Calculated properties

DFT-PBEsol gives NiTi7 [No. 139] an optical reflectivity at a wavelength of 589 nm of 58.00 %, a 589 nm refractive index of 2.708, a k (589 nm) of 3.470, a 193 nm refractive index of 1.028 and a k (193 nm) of 1.823.